DFT results

Q: What does r2SCAN+rVV10 give for initially bare β-Si3N4(10-10), after adsorbing 2.3 HCl per nm² (1.32 nm² cell) (remark: a rebuilt layer, which a real surface needn't reach; from a provisional projection)?
A: The mean H-N ICOHP for added hydrogen bonded to 1 N is -8.60 eV and the mean ICOBI per H–N bond, added H with 1 N neighbors is 0.82.

Q: What does r2SCAN+rVV10 give for initially bare AlN(10-10), after adsorbing 3.2 HCl per nm² (0.93 nm² cell) (remark: from a provisional projection)?
A: The mean H-N ICOHP for added hydrogen bonded to 1 N is -8.53 eV and the mean ICOBI per H–N bond, added H with 1 N neighbors is 0.83.

Q: What does r2SCAN+rVV10 give for HCl/GaN(10-10) (9.1 molecules nm⁻² adsorbed on the clean surface) (0.99 nm² cell) (remark: a rebuilt layer, which a real surface needn't reach; from a provisional projection)?
A: The mean H-N ICOHP for added hydrogen bonded to 1 N is -8.62 eV and the mean ICOBI per H–N bond, added H with 1 N neighbors is 0.80.